DFT results

* bare RuAl(110), surface Ru atom (bonded to 6 Al and 4 Ru, and to Cl of the adsorbate; 0.1 Å above the adsorbate-free surface's top heavy atom; one of 4 alike) beside reacted Cl2 (split into 2 × Cl (on Al and Ru)), coverage 1.00 per nm²: RPBE ΔSCF on r²SCAN+rVV10 geometries (remark: its lab check passed, but had no case like this; other products may be lower) Ru 3d5/2 CLS relative to the substrate component -0.02 eV